Simulation summary

tetragonal BaMgPd2Zn [I-4m2, no. 119]
functional: GGA-PBEsol
resistivity at 300 K: 14.6 μΩ cm

Y3NbRu4 [P4/mmm]
functional: HSE
remark: without LO-TO splitting
top optical phonon: 271 cm⁻¹